Simulation summary

Within WC, Rb2AuH5 (I4mm) is found to have a volume of 19.1 Å3/atom.
Within DFT-PBEsol, LaScSb (I4/mmm) is found to have a frequency of the lowest Γ-point optical mode (negative values denote imaginary frequencies) of 70.37 cm-1.
Within SevenNet-0 (machine-learned potential), MnCo2 (Fd-3m) is found to have a speed of sound (longitudinal, polycrystalline) of 4.588 km s⁻¹, a speed of sound (shear waves, polycrystal) of 2.143 km s⁻¹ and a Debye temperature derived from elastic moduli of 311.8 K.
CsNa2Bi (Pmmn) was studied in MACE-MPA-0 (machine-learned potential), where its volume equals 41.5 Å3/atom.
Ag3Pt4Zn (I4/mmm) was studied in DFT-r2SCAN, where its volume equals 15.7 Å3/atom.
Within MS-B86bl, Ga3AlN2As2 (R3m) (remark: doubtful: it includes the strain energy of another functional's geometry) is found to have a heat of formation of -0.09 eV/atom.
Within DFT-PBEsol, Si5C3 (Amm2) (external pressure of 12 GPa) is found to have a maximum first-shell bond length around silicon of 1.941 Å and a (V − V0)/V0 of -7.443 %.
Within DFT-PBEsol, Zr2AsPTeSe (Cm) is found to have a highest Γ-point phonon frequency of the simulation cell of 322.3 cm-1 and an enthalpy of mixing ΔH_mix from the Imm2 end members Zr2As2TeSe and Zr2P2TeSe of 0.042 meV atom⁻¹.
Within DFT-HSE06, MgZn4SeTe4 (R3m) is found to have a volume of 28.7 Å3/atom.
LiAlC (F-43m) was studied in PET-OMat-S (machine-learned potential), where its frequency of the lowest Γ-point optical mode (negative values denote imaginary frequencies) equals 511.2 cm-1, its κl,avg (300 K) equals 35.05 W/mK and its mean κ_lat of the monoisotopic crystal at T = 300 K equals 35.35 W/mK.
Sc4S (R-3m) (external pressure of 2 GPa) was studied in HISS, where its theoretical bandgap equals 0.00 eV.
Within DFT-HSE06, Ti3N (Cmmm) is found to have a heat of formation of -1.06 eV/atom.
Ba2SrCu6Al3 (C2/m) was studied in rMS-RPBEl, where its heat of formation equals -0.19 eV/atom.
Within r²SCAN+D3(BJ), diarsenic triselenide (As2Se3) (C2/m) (-0.5% axial strain in the [010] direction) is found to have a strain energy of 0.167 meV atom⁻¹ and a uniaxial tensile stress (negative in compression) of -0.461 GPa.
Within WC, SrAg2Te2 (P-3m1) is found to have an electron effective mass m* of 0.10 mₑ.
Within DFT (LDA), Au2CrO2 (P-3m1) (-1% biaxial strain in the (0001) plane) (remark: doubtful: the k-mesh, or the interpolation on it, may be too coarse) is found to have a net magnetic moment μ of 0.54 Bohr magnetons per atom.
1T-vanadium(IV) selenide (+1% axial strain in the [0001] direction) was studied in r²SCAN+D3(BJ), where its frequency of the lowest Γ-point optical mode (negative values denote imaginary frequencies) equals 124.4 cm-1.
Within BEEF-vdW, YTaAs (I4/mmm) (remark: doubtful) is found to have a near-Fermi-level density of states (DOS, window half-width ≈ 0.4 eV) of 0.611 states/eV per atom.
8H-zinc monosulfide (+1.6% (11-20) biaxial strain) was studied in DD-RSH-CAM, where its theoretical direct gap Eg,dir equals 3.855 eV. In the lab, unstrained ZnS (8H, P63mc) shows a band gap of 3.83 eV.
Within AM05, stannite copper cadmium germanium selenide (-3.6% (001) biaxial strain) is found to have a volume of 22.7 Å3/atom.
Within HISS, Ba2HgCu (R3m) is found to have a frequency of the lowest Γ-point optical mode (negative values denote imaginary frequencies) of 40.15 cm-1.
Within DFT-HSE06, Ba2CuNiGe6 (Amm2) is found to have a near-Fermi-level density of states (DOS, window half-width ≈ 0.2 eV) of 0.278 states/eV per atom.
Within PET-MAD-S 1.6 (machine-learned potential), Mg2SiO4 (Fd-3m) (+1.5% uniaxial strain along [111]) is found to have a strain energy of 2.186 meV atom⁻¹ and a uniaxial tensile stress (negative in compression) of 4.946 GPa.
Mg3ZnTe4 (P-43m) (+3% biaxial strain in the (111) plane) was studied in WC, where its volume equals 33.1 Å3/atom.